First-principles data

HfCuSiAs in P4/nmm
functional: r²SCAN
field gradient Vzz at As: 12.03 10²¹ V/m²
asymmetry η of the gradient at As: 0.00
quadrupole resonance frequency of ⁷⁵As: 45.2 MHz
quadrupole coupling of ⁷⁵As: 90.5 MHz

HfAs2 in Pnma
functional: r²SCAN
field gradient Vzz at As: -23.01 10²¹ V/m²
asymmetry η of the gradient at As: 0.02
quadrupole resonance frequency of ⁷⁵As: 86.5 MHz
quadrupole coupling of ⁷⁵As: 173.0 MHz

CdZnGe2As4 in I-4
functional: r²SCAN
field gradient Vzz at As: -17.99 10²¹ V/m²
asymmetry η of the gradient at As: 0.74
quadrupole resonance frequency of ⁷⁵As: 73.6 MHz
quadrupole coupling of ⁷⁵As: 135.3 MHz

Cs2GeAs2 in Ibam, element: As
functional: HSE
field gradient Vzz at As: -23.28 10²¹ V/m²
asymmetry η of the gradient at As: 0.73
quadrupole coupling of ⁷⁵As: 175.0 MHz
quadrupole resonance frequency of ⁷⁵As: 94.9 MHz